## Sc₄Rh₂PdZn in R3̄m, Zr_{Sc} (next to 1 Pd, 4 Rh and 3 Zn), 1 in 16
r2SCAN results
substitutional energy: 0.4 eV

## yavapaiite-type BaZrP₂O₈, Cl_{O} (site 2 of 3), 1 in 32
r2SCAN results
substitutional energy: 4.5 eV

## ordered In₀.₅Al₀.₅N in Pmm2, Cd_{In} (site 1 of 2), 1 in 12
PBEsol results
substitutional energy: 2.1 eV

## Sc₅BiTe₄ in C2/m, Se_{Te} (site 1 of 2), 1 in 12
HSE06 results
substitutional energy: -1.3 eV

## V₅Se₄ in I4/m, Au_{V} (12-fold site), 1 in 15
PBEsol results
substitutional energy: 2.1 eV

## MnTe in I-4m2, Bi substituting for Te, 1 in 16
r2SCAN results
remark: doubtful
substitutional energy: 2.4 eV

## La₂PbSnO₆ in R3, Cl_{O} (3-fold site), 1 in 24
optB86b-vdW results
remark: doubtful: it includes the strain energy of another functional's geometry
substitutional energy: 2.9 eV

## Zr₂TiS₃Se₃, Sc_{Zr} (next to 3 S and 3 Se) in a sheet, 1 in 6
r2SCAN+rVV10 results
remark: doubtful
substitutional energy: 0.2 eV

## KCuSe in P63/mmc, Br substituting for Se, 1 in 8
r2SCAN results
substitutional energy: 1.4 eV

## ordered Mg₂IrGe₀.₅Si₀.₅ in P6̄m2, Al_{Ge}, 1 in 4
HSE06 results
substitutional energy: -0.1 eV

## chalcopyrite ZnGeAs2 in I-42d, Na substituting for Zn, 1 in 8
PET-OMat-S (machine-learned potential) results
substitutional energy: 1.1 eV

## ordered InP₀.₄As₀.₆ in F222, Se_{As} (site 2 of 2), 1 in 9
HSE06 results
substitutional energy: 0.4 eV

## RbRuCl₆ in R3̄m, O_{Cl}, 1 in 24
r2SCAN+D3(BJ)-ATM results
substitutional energy: 1.0 eV

## Ga₃PAsSb in P4̄m2, Bi_{As}, 1 in 4
SevenNet-0 (machine-learned potential) results
substitutional energy: 1.0 eV

## Ba₅Nb₄O₁₅ in P3̄m1, Bi_{Nb} (6-fold site), 1 in 4
optB88-vdW results
remark: doubtful: it includes the strain energy of another functional's geometry
substitutional energy: 7.7 eV

## Fe₂Si₃ in P3̄m1, Ru_{Fe}, 1 in 18
r2SCAN results
substitutional energy: -0.3 eV

## Hf₄CN in I4₁md, O_{N}, 1 in 6
PBEsol results
substitutional energy: -1.4 eV

## MgSnO2 in Pmm2, Sb substituting for Sn (site 1 of 2), 1 in 6
TPSS results
remark: doubtful: it includes the strain energy of another functional's geometry
substitutional energy: 1.5 eV

## TiGeO₄ in P2₁2₁2, Ga_{Ge}, 1 in 8
PBEsol results
substitutional energy: 1.3 eV

## Ag2CdGeS4 in Pna21, Au substituting for Cd, 1 in 4
r2SCAN+SOC results
substitutional energy: 2.2 eV

## D019 Ti₃Al, Mg_{Ti}, 1 in 18
SevenNet-0 (machine-learned potential) results
substitutional energy: 0.8 eV

## VIn₂AlO₆ in R3, Co_{V}, 1 in 4
HSE06 results
remark: doubtful: it includes the strain energy of another functional's geometry
substitutional energy: 3.9 eV

## PdSi₃P₂ in P1, As_{Si} (site 6 of 6), 1 in 18
PBEsol results
substitutional energy: 1.0 eV

## Ni3In in P63/mmc, Au substituting for Ni, 1 in 18
MACE-MPA-0 (machine-learned potential) results
substitutional energy: 0.2 eV

## Ba₃ScHf₂O₉ in P3̄m1, Sn_{Hf}, 1 in 4
HSE06 results
substitutional energy: 5.8 eV

## Bi₂Sb₄Te₉ in P3m1, Pb_{Sb} (site 2 of 4), 1 in 12
optB86b-vdW results
remark: doubtful: it includes the strain energy of another functional's geometry
substitutional energy: -0.2 eV

## Tl₂ReBr₆ in C2/m, Se_{Br} (site 1 of 2), 1 in 24
OFR2 results
remark: not the ground state; doubtful: it includes the strain energy of another functional's geometry
substitutional energy: 1.3 eV

## SrPO₃F in P2₁/c, H_{F}, 1 in 4
r2SCAN results
substitutional energy: 3.8 eV

## Co₂FeSi in Fm3̄m, Zn_{Si}, 1 in 8
vdW-DF2 results
substitutional energy: 0.0 eV

## HfFePd₆ in P6₃/mmc, Au_{Pd} (site 2 of 2), 1 in 24
r2SCAN results
substitutional energy: 0.3 eV

## AgInTe₂ in I4̄2d, P_{Te}, 1 in 16
PET-OMAD-S+D3(BJ) (machine-learned potential) results
substitutional energy: 0.6 eV

## Y₂VO₅ in C2/c, N_{O} (site 2 of 5), 1 in 20
WC results
remark: doubtful: it includes the strain energy of another functional's geometry
substitutional energy: 2.1 eV